* reaction of adsorbed cyclo[CCCH2CH2CCHCH2CH2] with adsorbed O to adsorbed cyclo[CCCH2CH2CCCH2CH2] and OH on Ir(100): optB88-vdW//rev-vdW-DF2 (remark: the same calculation in rev-vdW-DF2 missed its lab check) ETS − EIS, with the reactants adsorbed separately as the initial state 1.18 eV
* the reaction Rh(hfac)(CO)2* + H* → Rh(CO)2* + Hhfac* on Rh(211), Hhfac: hexafluoroacetylacetone (enol), hfac: hexafluoroacetylacetonate: r2SCAN+rVV10//rev-vdW-DF2 (remark: the same calculation in rev-vdW-DF2 missed its lab check; only an estimate, as no saddle converged; the slab's lower magnetic state isn't used) ETS − EIS, with the reactants adsorbed separately as the initial state 1.02 eV
* reaction Al(CH3CH(CH2)CH3)3Br* + ZrBr3* → Al(CH3CH(CH2)CH3)2Br* + Zr(CH3CH(CH2)CH3)Br3* on Al-terminated D023-ZrAl3(110): RPBE//rev-vdW-DF2 ETS − EIS, with the reactants adsorbed separately as the initial state 1.14 eV
* the reaction NH3* + Cl* → NH2* + HCl* on Mo(321) precovered with 7.2 Cl per nm², 1.11 nm² cell: rev-vdW-DF2 (remark: this method missed its lab check on clean surfaces' barriers; the barrier may be too high, as the path starts above the reactants' lowest state; the layer rearranges into a higher form than its reference, and a lower one may exist) ETS − EIS, with the reactants adsorbed separately as the initial state 1.96 eV, reverse activation barrier from the separately adsorbed products 0.62 eV